Calculated properties

r2SCAN+U run on MgMo2O5 [Cmcm] finished: mass per unit volume = 4.89 g/cc, E_hull (compound itself excluded from the hull) = 95 meV atom⁻¹
DFT (r2SCAN) run on PtSi2 [Cmce], ISPIN = 1 finished: mass per unit volume = 8.97 g/cc, E_coh per atom = 5.40 eV per atom, density of states at the Fermi level = 0.179 per eV per atom
r2SCAN+rVV10 run on Ga3AsS3 [R3m] finished: mass per unit volume = 4.24 g/cc, E_hull (compound itself excluded from the hull) = 30 meV atom⁻¹, E_coh per atom = 3.73 eV per atom
DFT (r2SCAN) run on CsGaP2 [P212121] finished: mass per unit volume = 3.94 g/cc, E_hull (compound itself excluded from the hull) = 14 meV atom⁻¹, E_coh per atom = 3.14 eV per atom
DFT (r2SCAN) run on InWO4 [Pmn21], no spin finished: mass per unit volume = 5.80 g/cc, E_coh per atom = 5.66 eV per atom
r2SCAN+rVV10 run on Na2ScIn3Te6 [R-3m] finished: mass per unit volume = 5.67 g/cc, E_hull (compound itself excluded from the hull) = 22 meV atom⁻¹, density of states at the Fermi level = 0.15 per eV per atom
DFT (r2SCAN) run on Ag2Ge2Sb2Se5S [Pc] finished: mass per unit volume = 5.64 g/cc, E_coh per atom = 3.07 eV per atom
DFT (r2SCAN) run on Ga2Al5 [P-3m1] finished: mass per unit volume = 3.97 g/cc, E_coh per atom = 3.35 eV per atom, density of states at the Fermi level = 0.351 per eV per atom
DFT (r2SCAN) run on Th2Ir3Al [R-3m] finished: mass per unit volume = 15.58 g/cc, E_hull (compound itself excluded from the hull) = 105 meV atom⁻¹, E_coh per atom = 7.11 eV per atom, density of states at the Fermi level = 0.74 per eV per atom
r2SCAN+rVV10 run on TiMoH2S2 [Pmc21] finished: mass per unit volume = 5.01 g/cc, E_hull (compound itself excluded from the hull) = 168 meV atom⁻¹, E_coh per atom = 4.27 eV per atom, density of states at the Fermi level = 0.13 per eV per atom
DFT (r2SCAN) run on SiB4O8 [I-4] finished: mass per unit volume = 1.89 g/cc, E_hull (compound itself excluded from the hull) = 51 meV atom⁻¹, E_coh per atom = 6.62 eV per atom
DFT (r2SCAN) run on Re4Pt3 [P-3m1] finished: mass per unit volume = 21.27 g/cc, E_hull (compound itself excluded from the hull) = 223 meV atom⁻¹, E_coh per atom = 6.74 eV per atom, density of states at the Fermi level = 0.82 per eV per atom
r2SCAN+rVV10 run on antiperovskite Sr3GeO [Pnma] finished: mass per unit volume = 4.59 g/cc, E_hull (compound itself excluded from the hull) = -22 meV atom⁻¹, E_coh per atom = 4.19 eV per atom
DFT (PBEsol) run on Ti3Rh2SnO [Fd-3m] finished: mass per unit volume = 8.13 g/cc, E_hull (compound itself excluded from the hull) = 16 meV atom⁻¹, density of states at the Fermi level = 0.51 per eV per atom
DFT (r2SCAN) run on KNaLiAs [P63mc] finished: mass per unit volume = 2.17 g/cc, E_hull (compound itself excluded from the hull) = 41 meV atom⁻¹, E_coh per atom = 2.18 eV per atom
DFT (r2SCAN) run on W2MoReC4 [Amm2] finished: mass per unit volume = 14.12 g/cc, E_hull (compound itself excluded from the hull) = 14 meV atom⁻¹, E_coh per atom = 7.58 eV per atom, density of states at the Fermi level = 0.18 per eV per atom